Simulation summary

| formula | symmetry | case | method | remark | result |
|---|---|---|---|---|---|
| quartz (SiO2) | P3_221 | O_{i}-H_{i} complex, q = -1 | r²SCAN | - | Bader charge on a single Si atom at 3.9 Å from the defect centre 3.23 e |
| clean (100) surface of silicon with p(2×2) ordering of buckled dimers | - | surface Si atom (bonded to 3 Si, and to Al of the adsorbate; 0.2 Å below the adsorbate-free surface's top heavy atom) beside intact adsorbed AlMe2Cl, coverage = 0.85/nm2 | r2SCAN on r2SCAN+rVV10 geometries | partly dissociated, with a bond stretched by over 18%; at best metastable, as a reacted form is lower | Bader atomic charge q(Si) in the electronic ground state -0.24 e; QTAIM charge of Si in the presence of the core hole, including the hole's charge -1.46 e |
| β-Si3N4 | P63/m | C on N's site next to C on Si's site, charge -3, on the N site with 3 Si at 1.73 to 1.74 Å | r²SCAN | - | Bader charge on a single Si atom at 3.6 Å from the defect centre 3.06 e; Bader charge on a single Si atom at 3.7 Å from the defect centre 3.07 e; Bader charge on a single N atom at 3.7 Å from the defect centre -2.32 e; Bader charge on a single N atom at 4.4 Å from the defect centre -2.26 e |